Crystal  Symmetry  Functional  Remark  Result
tetragonal Zr4AgCu  #97  EAM (force field)  -  elastic constant C11 109.6 GPa; elastic constant C12 115.6 GPa; elastic constant C13 88.59 GPa; elastic constant C33 148.4 GPa; elastic constant C44 35.78 GPa
tetragonal PdNiCuSi  #119  PBEsol  doubtful: the cell is unstable against strain in DFT  elastic constant C11 197.7 GPa; elastic constant C12 231.9 GPa; elastic constant C13 190.7 GPa; elastic constant C33 250.7 GPa; elastic constant C44 75.62 GPa
InSe  I4/mmm  PBEsol  doubtful: the cell is unstable against strain in DFT  elastic constant C11 43.67 GPa; elastic constant C12 74.03 GPa; elastic constant C13 27.46 GPa; elastic constant C33 52.37 GPa; elastic constant C44 10.74 GPa
rhombohedral Ag2YInI6  #146  PET-OMat-S (machine-learned potential)  -  elastic constant C11 22.17 GPa; elastic constant C12 20.28 GPa; elastic constant C13 15.07 GPa; elastic constant C33 27.24 GPa; elastic constant C44 2.88 GPa; highest zone-centre vibration of the computed cell 143.1 cm⁻¹
cubic Pt2CuIn  #225  PBEsol  doubtful: the cell is unstable against strain in DFT  elastic constant C11 130.5 GPa; elastic constant C12 223.4 GPa; elastic constant C44 79.65 GPa
cubic Sr2LuBiO6  #225  PBEsol  doubtful: the cell is unstable against strain in DFT  elastic constant C11 278.2 GPa; elastic constant C12 61.49 GPa; elastic constant C44 -34.92 GPa
Pt6Ge2S  P-62m  MACE-MPA-0 (machine-learned potential)  doubtful: it relaxed to a cell whose proportions differ from the given one's by over 8%  elastic constant C11 180.9 GPa; elastic constant C12 229.4 GPa; elastic constant C13 156.8 GPa; elastic constant C33 171.2 GPa; elastic constant C44 13.45 GPa
cubic Cd2AgSn  #216  PET-OMAD-S (machine-learned potential)  doubtful: the cell is unstable against strain in DFT  elastic constant C11 52.37 GPa; elastic constant C12 73.93 GPa; elastic constant C44 2.88 GPa
trigonal NaScSSe  #156  PBEsol  doubtful: the cell is unstable against strain in DFT  elastic constant C11 86.93 GPa; elastic constant C12 29.54 GPa; elastic constant C13 26.94 GPa; elastic constant C33 94.40 GPa; elastic constant C44 -11.71 GPa
tetragonal ordered W1.5Mo0.5Ru  #123  PBEsol  doubtful: the cell is unstable against strain in DFT  elastic constant C11 268.8 GPa; elastic constant C12 397.4 GPa; elastic constant C13 259.5 GPa; elastic constant C33 426.8 GPa; elastic constant C44 123.2 GPa
cubic VMnGa2  #216  PBEsol  doubtful: the cell is unstable against strain in DFT  elastic constant C11 138.8 GPa; elastic constant C12 204.0 GPa; elastic constant C44 -9.45 GPa
tetragonal WInAl2  #139  MACE-MPA-0 (machine-learned potential)  doubtful: the cell is unstable against strain in DFT  elastic constant C11 178.1 GPa; elastic constant C12 191.7 GPa; elastic constant C13 86.34 GPa; elastic constant C33 242.2 GPa; elastic constant C44 58.66 GPa
tetragonal ZrVSn  #129  PET-OMAD-S (machine-learned potential)  -  elastic constant C11 109.3 GPa; elastic constant C12 168.9 GPa; elastic constant C13 98.64 GPa; elastic constant C33 205.4 GPa; elastic constant C44 54.71 GPa
cubic VMnIn2  #216  PBEsol  doubtful: the cell is unstable against strain in DFT  elastic constant C11 60.79 GPa; elastic constant C12 100.3 GPa; elastic constant C44 -16.31 GPa
tetragonal NiZnF4  #82  PET-OMat-S (machine-learned potential)  -  elastic constant C11 17.11 GPa; elastic constant C12 -2.00 GPa; elastic constant C13 1.58 GPa; elastic constant C33 6.29 GPa; elastic constant C44 4.52 GPa
TiVSi  P4/nmm  N12  doubtful: the cell is unstable against strain in DFT  elastic constant C11 208.6 GPa; elastic constant C12 212.1 GPa; elastic constant C13 95.42 GPa; elastic constant C33 375.3 GPa; elastic constant C44 109.1 GPa
hexagonal Pd3Al  #194  SevenNet-0 (machine-learned potential)  -  elastic constant C11 190.5 GPa; elastic constant C12 143.0 GPa; elastic constant C13 133.9 GPa; elastic constant C33 206.1 GPa; elastic constant C44 -8.01 GPa
rhombohedral Sn3H12GaN  #160  vdW-DF2  doubtful: the cell is unstable against strain in DFT  elastic constant C11 10.25 GPa; elastic constant C12 7.05 GPa; elastic constant C13 4.91 GPa; elastic constant C33 13.38 GPa; elastic constant C44 2.67 GPa
Pb2ZnSn2S5  R-3m  PET-OMat-S (machine-learned potential)  -  elastic constant C11 14.09 GPa; elastic constant C12 102.4 GPa; elastic constant C13 45.03 GPa; elastic constant C33 88.14 GPa; elastic constant C44 -5.38 GPa
cubic TiTaCu2  #225  PET-OMAD-S (machine-learned potential)  -  elastic constant C11 142.6 GPa; elastic constant C12 165.3 GPa; elastic constant C44 61.48 GPa
hexagonal NaBrF2  #194  PBEsol  doubtful: the cell is unstable against strain in DFT  elastic constant C11 38.14 GPa; elastic constant C12 13.73 GPa; elastic constant C13 21.20 GPa; elastic constant C33 72.99 GPa; elastic constant C44 -6.28 GPa
tetragonal TmBi2S4Br  #123  MACE-MPA-0 (machine-learned potential)  doubtful: the cell is unstable against strain in DFT  elastic constant C11 87.55 GPa; elastic constant C12 65.78 GPa; elastic constant C13 29.37 GPa; elastic constant C33 74.35 GPa; elastic constant C44 -20.37 GPa
CaZrO3  R-3c  MACE-MPA-0+D3(BJ) (machine-learned potential)  -  elastic constant C11 265.4 GPa; elastic constant C12 167.4 GPa; elastic constant C13 95.35 GPa; elastic constant C33 206.8 GPa; elastic constant C44 -139.9 GPa
tetragonal CdZn8  #139  MACE-MPA-0 (machine-learned potential)  -  elastic constant C11 62.51 GPa; elastic constant C12 73.47 GPa; elastic constant C13 45.66 GPa; elastic constant C33 89.65 GPa; elastic constant C44 -3.67 GPa
tetragonal WCuAl4  #139  EAM (force field)  -  elastic constant C11 66.02 GPa; elastic constant C12 74.50 GPa; elastic constant C13 67.32 GPa; elastic constant C33 156.8 GPa; elastic constant C44 26.56 GPa
tetragonal ordered ScTa0.5Nb0.5Ge  #115  HSE06  doubtful: the cell is unstable against strain in DFT  elastic constant C11 114.6 GPa; elastic constant C12 172.7 GPa; elastic constant C13 76.66 GPa; elastic constant C33 248.3 GPa; elastic constant C44 69.32 GPa
trigonal ScPd2Zn2  #164  PBEsol  doubtful: the cell is unstable against strain in DFT  elastic constant C11 155.4 GPa; elastic constant C12 94.76 GPa; elastic constant C13 72.05 GPa; elastic constant C33 228.2 GPa; elastic constant C44 -14.48 GPa
cubic ZnNi2Sb  #225  SevenNet-0 (machine-learned potential)  -  elastic constant C11 121.4 GPa; elastic constant C12 126.0 GPa; elastic constant C44 15.54 GPa
cubic Mn7Pd  #229  PET-OMat-S (machine-learned potential)  -  elastic constant C11 98.29 GPa; elastic constant C12 134.9 GPa; elastic constant C44 92.68 GPa
tetragonal CaGaIn5  #123  PET-MAD-S 1.6 (machine-learned potential)  -  elastic constant C11 41.01 GPa; elastic constant C12 35.22 GPa; elastic constant C13 35.75 GPa; elastic constant C33 46.65 GPa; elastic constant C44 -6.55 GPa
hexagonal Ti6Al2C  #189  MACE-MPA-0 (machine-learned potential)  -  elastic constant C11 68.19 GPa; elastic constant C12 200.8 GPa; elastic constant C13 94.50 GPa; elastic constant C33 207.7 GPa; elastic constant C44 71.40 GPa
tetragonal V4CuZn  #123  PET-OMat-S (machine-learned potential)  doubtful: the cell is unstable against strain in DFT  elastic constant C11 263.2 GPa; elastic constant C12 104.5 GPa; elastic constant C13 109.3 GPa; elastic constant C33 240.5 GPa; elastic constant C44 59.67 GPa